First-principles data

## Si2GeN4 (P21/m)
DFT (PBEsol) results
conduction-band effective mass: 0.42 m_e

## Cr2OSCl2 (Pmm2)
r²SCAN+rVV10 results
remark: doubtful
conduction-band effective mass: 1.30 m_e

## beta-antimony dioxide (C2/c)
GLLB-SC results
conduction-band effective mass: 0.83 m_e

## huntite-type LaFe3B4O12, biaxial ε_∥ = +1.5%, (0001) plane
r2SCAN meta-GGA results
remark: not the ground state; doubtful
conduction-band effective mass: 6.77 m_e

## YSc2AlN4 (I4/mmm), uniaxial strain ∥ [100]: +2%
DFT (PBEsol) results
remark: doubtful: the gap is so narrow that the bands may be inverted
conduction-band effective mass: 0.23 m_e

## SnPt2S2Te3Se, atomically thin sheet, uniaxial Δa/a_0 = -2.4%, with a the shortest lattice vector
DFT (PBEsol) results
conduction-band effective mass: 0.77 m_e

## scheelite-type strontium tungsten oxide, biaxial ε_∥ = -1.5%, (001) plane
WC results
conduction-band effective mass: 2.82 m_e

## Li3NbO4 (Pnma), on the lattice of Li3VO4
r2SCAN meta-GGA results
remark: doubtful
conduction-band effective mass: 5.65 m_e

## strontium aluminum niobate (Sr2AlNbO6) (P4/mmm)
r2SCAN meta-GGA results
remark: doubtful
conduction-band effective mass: 0.44 m_e

## hexagonal boron nitride, under 1.5 GPa
DFT-LDA results
conduction-band effective mass: 0.45 m_e

## InGaSSe (P3m1), biaxial ε_∥ = +1.5%, (0001) plane
PBE+D3(BJ) results
conduction-band effective mass: 0.10 m_e

## YSc2GaN4 (P1)
DFT (PBEsol) results
conduction-band effective mass: 0.31 m_e

## CsCl-type rubidium chloride, biaxially strained by +1% in the (110) plane, cell otherwise fixed
DFT (PBEsol) results
conduction-band effective mass: 0.36 m_e
expt.: unstrained RbCl (Fm-3m): electron mass 1.038 m_e (polaron mass, low temperature, cyclotron resonance)

## Cs2AgBiIBr5 (I4mm)
PBE+D3(BJ) results
conduction-band effective mass: 0.27 m_e

## cubic PbZrO3 (Pm-3m)
WC results
conduction-band effective mass: 0.26 m_e

## Ti2Si3C5 (R3m), +1.6% uniaxial strain along [1-100]
DFT (PBEsol) results
conduction-band effective mass: 0.70 m_e